Computed values

We ran vdW-DF on Ge5Si8C in R3m (-3% biaxial strain in the (0001) plane) and found that its density of electronic states g(E) within roughly 0.4 eV on either side of the Fermi level is 0.073 states/eV per atom, its strain energy Es is 21.87 meV/atom and its avg. in-plane stress (+ = tension) is -5.884 GPa.
When Pd2AuSn in Pmmm is calculated with GGA-PBEsol, the density of electronic states g(E) within roughly 0.4 eV on either side of the Fermi level is 0.502 states/eV per atom.
We ran GGA-PBEsol on Y6P2SbAs3 in Cm and found that its density of electronic states g(E) within roughly 0.4 eV on either side of the Fermi level is 0.163 states/eV per atom.
When Ta10Nb3 in P-1 (at 12 GPa) is calculated with LDA, the density of electronic states g(E) within roughly 0.4 eV on either side of the Fermi level is 1.285 states/eV per atom.
We ran OFR2 on Au8In2SnPbSb4 in Cmmm and found that its density of electronic states g(E) within roughly 0.4 eV on either side of the Fermi level is 0.436 states/eV per atom.
When Fe2Pt3Pd7 in C2/m is calculated with optB86b-vdW, the density of electronic states g(E) within roughly 0.4 eV on either side of the Fermi level is 1.103 states/eV per atom, the degree of spin polarisation around EF is -26.09 % and the highest spin moment of any atom is 3.232 μB.
When TaSi7C8 in P3m1 is calculated with GGA-PBEsol, the density of electronic states g(E) within roughly 0.4 eV on either side of the Fermi level is 0.117 states/eV per atom.
When TaNbVWTe8 in Cm (+3% biaxial strain in the (100) plane) is calculated with LDA, the density of electronic states g(E) within roughly 0.4 eV on either side of the Fermi level is 0.629 states/eV per atom, the degree of spin polarisation around EF is -7.40 % and the highest spin moment of any atom is 1.219 μB.